{"compound": "bare W(110)", "system": "band of the up-and-down vibration of H bonded to three W (mixed with the in-plane vibration of H bonded to three W; one mode per cell) at the reacting site after the step aniline → NHPh* + H* (aniline dissociates at a bond to H), 1.1 nm² cell", "method": "rev-vdW-DF2", "remark": "such values missed their lab check in r2SCAN+rVV10; the product may have lower forms", "harmonic frequency ω [cm-1]": 1352}
{"compound": "a-SiO2 (4.1 OH/nm²)", "system": "band of the Si-O stretch of OH bonded to Hf and Si (one mode per cell) at the reacting site before the step (O)2HfCl2* + H2O → (O)2HfCl(OH)* + HCl (earlier: HfCl4 binds at O-H and loses Cl as HCl, then the grafted group loses Cl as HCl to another O-H), lateral cell size 1.5 nm²", "method": "r2SCAN+rVV10", "remark": "such values missed their lab check in r2SCAN+rVV10; one small patch, and a learned potential made the glass", "harmonic frequency ω [cm-1]": 811}